* Si–S–Si(O) dimer terminated by H (left) and OCH$_3$ (right) at −0.5% strain: Quantum ESPRESSO (PBE, equivalent core) O 1s BE shift 0.28 eV, Si 2p core-level shift of the left atom 0.74 eV
* HO-Si-CH$_2$-Si(O)-OH dimer structure: VASP (PBE, initial state) O 1s BE shift -0.40 eV, Si 2p core-level shift of the left atom 0.31 eV, ΔE$_B$(Si 2p) of the right atom 0.56 eV
* F–Si(O)–O–Si–CH3 dimers at +1% strain: r²SCAN ΔSCF with a full core hole O 1s BE shift -0.55 eV, Si 2p core-level shift of the left atom 2.33 eV, ΔE$_B$(Si 2p) of the right atom 1.08 eV
* CH$_2$-bridged silicon dimer functionalized with H$_3$C (left) and OH (right): Quantum ESPRESSO (PBE, equivalent core) O 1s BE shift 0.16 eV, Si 2p core-level shift of the left atom 0.65 eV
* +1%-strained H–Si–CH$_2$–Si(O)–CH$_3$ dimer: Quantum ESPRESSO (PBE, equivalent core) O 1s BE shift -1.19 eV, Si 2p core-level shift of the left atom 0.50 eV, ΔE$_B$(Si 2p) of the right atom 1.07 eV
* F–Si–O–Si–Br dimer structure under −1% strain: r²SCAN ΔSCF with a full core hole O 1s BE shift -0.83 eV, Si 2p core-level shift of the left atom 1.65 eV
* HO–Si–NH–Si(O)(O)–OH dimers at +2% strain: r²SCAN ΔSCF with a full core hole O 1s BE shift -0.34 eV, ΔE$_B$(Si 2p) of the right atom 3.28 eV
* H3C–Si(O)–O–Si(O)(O)–NH2 dimers at +0.5% strain: VASP (PBE, initial state) O 1s BE shift -0.23 eV, ΔE$_B$(Si 2p) of the right atom 1.46 eV
* sulfur-bridged silicon dimer functionalized with HO– (left) and –NH$_2$ (right): r²SCAN ΔSCF with a full core hole O 1s BE shift -1.25 eV, N 1s BE shift 0.33 eV, Si 2p core-level shift of the left atom 1.14 eV, ΔE$_B$(Si 2p) of the right atom 1.31 eV